First-principles data

compound  space group  system  method  result
TaPd₆Al  P4/mmm, tetragonal  -  r2SCAN-L  D(E) averaged from about 0.2 eV below to about 0.2 eV above EF 0.164 states/eV per atom
TiNbC₂  R3̄m, rhombohedral  -  AM05  D(E) averaged from about 0.2 eV below to about 0.2 eV above EF 0.308 states/eV per atom; mean Fermi velocity ⟨vF⟩ 6.263 10⁵ m/s
LaCa  R3̄m, rhombohedral  -  r²SCAN  D(E) averaged from about 0.2 eV below to about 0.2 eV above EF 1.752 states/eV per atom; mean Fermi velocity ⟨vF⟩ 2.782 10⁵ m/s; directionally averaged bare plasma frequency 3.738 eV; intraband plasma frequency ωp (E ∥ ab) 3.899 eV; bare c-axis plasma frequency ωp,c 3.395 eV; ⟨ρλ⟩ (orientational average) 11.87 10⁻¹⁶ Ω m²
BAl₃Sb₄  R3m, rhombohedral  at 1 GPa  r²SCAN  D(E) averaged from about 0.2 eV below to about 0.2 eV above EF 0.028 states/eV per atom